Calculated properties

Sn$_2$MnO$_4$ in No. 69 by DFT-PBE (remark: doubtful: it includes the strain energy of another functional's geometry) → heat of formation -1.19 eV/atom
Zn$_3$Pb$_2$SiCl$_{18}$, 2D slab by PET-MAD-S 1.6+D3(BJ) (machine-learned potential) → heat of formation -1.11 eV/atom
BaSnTi$_2$O$_6$ in No. 44 by DFT-PBEsol → heat of formation -2.80 eV/atom
W4Ag3 in Fmm2 by RPBE (remark: doubtful: it includes the strain energy of another functional's geometry) → heat of formation 0.43 eV/atom